Computed values

Calculations on H2 Nb1 Se6 Ta1 (Fm-3m, no. 225) (pressurized to 4 GPa) with r²SCAN yield a N(E) within ~0.2 eV of EF of 0.892 states/eV per atom.
With DFT-LDA, we obtain for a 2D sheet of Se4 Sn1 Zr1 a N(E) within ~0.2 eV of EF of 0.201 states/eV per atom.